| formula | space group | system | method | remark | result |
|---|---|---|---|---|---|
| CsN2H5 | Pnma | CB electrons | r2SCAN with spin–orbit coupling | - | peak relaxation-time-normalized power factor at room temperature 2.7 ×10¹⁰ W/(m K² s); peak relaxation-time-normalized power factor at 600 K 7.4 ×10¹⁰ W/(m K² s); peak relaxation-time-normalized power factor at 900 K 14 ×10¹⁰ W/(m K² s) |
| Cs2LiFe(CN)6 | Fm-3m | - | HSE06 | - | ion-clamped dielectric constant 2.57; RI 1.60; birefringence Δn 0.000; reflectance in the transparent region below the gap 0.054; optical polarizability 24.0 Å³ per formula unit |
| CuMnGaS3 | Cm | - | r2SCAN and HSE06 | - | C44 35.6 GPa; C55 30.4 GPa; C66 19.4 GPa; C15 -3.6 GPa; C25 -8.7 GPa; C35 12.1 GPa |
| half-Heusler ZrCoSb | F-43m | - | r2SCAN | - | ε_s 26.3 |
| Co3NiO8 | R-3m | - | r2SCAN+U+rVV10 | - | vib. free energy (50 K) 86 meV atom⁻¹; vib. free energy (100 K) 85 meV atom⁻¹; vib. free energy (200 K) 80 meV atom⁻¹; vib. free energy (298 K) 70 meV atom⁻¹; vib. free energy (600 K) 8 meV atom⁻¹; vib. free energy (1000 K) -129 meV atom⁻¹ |
| RuZr6Te2 | P-62m | - | r2SCAN | - | superconducting energy gap 0.31 meV; relative spread of the superconducting gap 90 %; λ_L 71 nm; coherence length 170 nm; γ (with electron-phonon mass enhancement) 22 mJ/(K² mol of formula units); electronic density of states N(E_F) for both spin directions 0.65 per eV per atom |
| HfSeS | P3m1 | - | r2SCAN with spin–orbit coupling | The undoped crystal's own electrons and holes change the coefficient by 10 μV/K or more up to 10¹⁸ per cm³ at 900 K, and the second set's often at heavier doping and lower temperature too. Those values hang on the gap, and on giving electrons and holes the same relaxation time. r2SCAN usually makes a gap too narrow. HSE06 gives these bands a gap of 1.28 eV | Seebeck coefficient S (undoped, DOS scattering, 600 K) 592 μV K⁻¹; Seebeck coefficient S (undoped, DOS scattering, 900 K) 355 μV K⁻¹ |
| AlGaAg2S4 | I-4 | hole-type charge carriers | r2SCAN with spin–orbit coupling | - | thermopower S with 1e+18 carriers/cm³ at 600 K 782 μV K⁻¹; thermopower S with 1e+19 carriers/cm³ at 600 K 584 μV K⁻¹; thermopower S with 1e+20 carriers/cm³ at 600 K 387 μV K⁻¹; thermopower S with 1e+21 carriers/cm³ at 600 K 192 μV K⁻¹ |
| LaRbS2 | R-3m | - | r2SCAN+rVV10 and r2SCAN | - | Fröhlich coupling constant α for electrons 2.39; polaron binding energy for electrons 83 meV; electron polaron effective mass 1.1 m₀; hole Fröhlich coupling constant 3.16; hole polaron binding energy 110 meV; hole polaron effective mass 2.6 m₀ |
| In6Ba4O13 | Iba2 | hole-type charge carriers | HSE06 with spin–orbit coupling | - | peak relaxation-time-normalized power factor at room temperature 5.6 ×10¹⁰ W/(m K² s); peak relaxation-time-normalized power factor at 600 K 11 ×10¹⁰ W/(m K² s); peak relaxation-time-normalized power factor at 900 K 16 ×10¹⁰ W/(m K² s) |
| gamma-brass (Zn8Cu5) | - | - | r2SCAN | - | median phonon energy weighted by contribution to the resistivity at 77 K 11 meV |
| Ti2Y2O7 | C2/m | - | r2SCAN | - | NN Ti–O separation 1.82 Å; NN Y–O separation 2.22 Å |
| α-GeSe | Pnma | holes | HSE06 with spin–orbit coupling | - | peak relaxation-time-normalized power factor at room temperature 12 ×10¹⁰ W/(m K² s); peak relaxation-time-normalized power factor at 600 K 34 ×10¹⁰ W/(m K² s); peak relaxation-time-normalized power factor at 900 K 54 ×10¹⁰ W/(m K² s) |
| Sr5Si2P6 | Pbam | - | r2SCAN+rVV10 | - | Sr a-axis RMS displacement at 298 K 0.096 Å; u_rms(Sr) along b at 298 K 0.096 Å; √⟨u_c²⟩ of Sr at 298 K 0.097 Å; Si a-axis RMS displacement at 298 K 0.083 Å; u_rms(Si) along b at 298 K 0.084 Å; √⟨u_c²⟩ of Si at 298 K 0.087 Å |
| TiYSi2O7 | C2 | temperature: 300 K | r2SCAN+U | - | median MFP of heat-carrying phonons 38 nm; median group velocity v_g of the heat carriers 3.6 km s⁻¹; τ_median of heat-conducting phonons 8.3 ps |
| Cd4Se3S | Pmn21 | - | r2SCAN+rVV10 and r2SCAN | - | average LO phonon energy 28 meV |